First-principles data

According to r2SCAN, trigonal In₃Ni₂ in P3̄m1, no. 164 has a shear modulus G of 55.3 GPa, a Young's modulus E of 142 GPa, a Poisson's ratio (μ) of 0.28, a mass per unit volume of 8.72 g/cc, a bulk modulus (K) of 109 GPa and a universal anisotropic index of 0.16. According to r2SCAN, hexagonal Y₁₅Si₉C in P6₃mc, no. 186 has a shear modulus G of 55.6 GPa, a Young's modulus E of 133 GPa, a Poisson's ratio (μ) of 0.20, a mass per unit volume of 4.43 g/cc, a bulk modulus (K) of 71.3 GPa and a universal anisotropic index of 0.37. At the r2SCAN+rVV10 level, monoclinic AsN in C2/m, no. 12 shows a shear modulus G of 11.5 GPa, a Young's modulus E of 27.8 GPa, a Poisson's ratio (μ) of 0.21, a mass per unit volume of 3.18 g/cc, a bulk modulus (K) of 9.3 GPa and a universal anisotropic index of 11. At the r2SCAN+U level, orthorhombic Ni₄ZnO₅ in Immm, no. 71 shows a shear modulus G of 100 GPa, a Young's modulus E of 259 GPa, a Poisson's ratio (μ) of 0.29, a mass per unit volume of 6.82 g/cc, a bulk modulus (K) of 209 GPa and a universal anisotropic index of 0.06. At the r2SCAN+rVV10 level, C26H16N4O4 in P-1 shows a shear modulus G of 6.4 GPa, a Young's modulus E of 17.0 GPa, a Poisson's ratio (μ) of 0.33, a mass per unit volume of 1.62 g/cc, a bulk modulus (K) of 15.3 GPa and a universal anisotropic index of 4.6. According to r2SCAN, tetragonal GaZn₂Ca₅ in I4/mcm, no. 140 has a shear modulus G of 17.2 GPa, a Young's modulus E of 43.8 GPa, a Poisson's ratio (μ) of 0.27, a mass per unit volume of 2.86 g/cc, a bulk modulus (K) of 31.7 GPa and a universal anisotropic index of 1.0. At the r2SCAN level, tetragonal ZnAu₂V in P4/mmm, no. 123 shows a shear modulus G of 48.0 GPa, a Young's modulus E of 129 GPa, a Poisson's ratio (μ) of 0.34, a mass per unit volume of 13.3 g/cc, a bulk modulus (K) of 138 GPa and a universal anisotropic index of 1.1. At the r2SCAN level, orthorhombic GaZn₃Ag in Cmcm, no. 63 shows a shear modulus G of 38.5 GPa, a Young's modulus E of 100 GPa, a Poisson's ratio (μ) of 0.30, a mass per unit volume of 7.92 g/cc, a bulk modulus (K) of 82.3 GPa and a universal anisotropic index of 0.42.